Calculated properties

The complex formed by In replacing Hf and an O vacancy in monoclinic HfO2 (0 charge state, spin-1/2, at the O site with 3 Hf neighbors at an average distance of 2.08 Å, near-C1 symmetry) was studied in HSE06 (remark: this charge is never the stable one), where its net spin on all the Hf atoms equals 0.26 electrons, its net spin on all the In atoms equals 0.33 electrons and its net spin on all the O atoms equals 0.41 electrons.
A vacancy of O next to a vacancy of Zr in HfZrO4 in Pc (polar orthorhombic phase, Hf and Zr in alternate (001) planes, charge -3, spin 1/2, on the O site with 1 Hf and 2 Zr at a mean 2.11 Å, about C1 symmetry) was studied in r2SCAN on HSE06 geometries, where its net spin on all the Hf atoms equals 0.34 electrons, its net spin on all the O atoms equals 0.35 electrons and its net spin on all the Zr atoms equals 0.31 electrons.
An O vacancy in zircon-type HfSiO4 (q = +1, S = 1/2, approximate Cs symmetry) was studied in r2SCAN on HSE06 geometries (remark: this charge is never the stable one), where its net spin on all the Hf atoms equals 0.12 electrons, its net spin on all the O atoms equals 0.35 electrons and its net spin on all the Si atoms equals 0.53 electrons.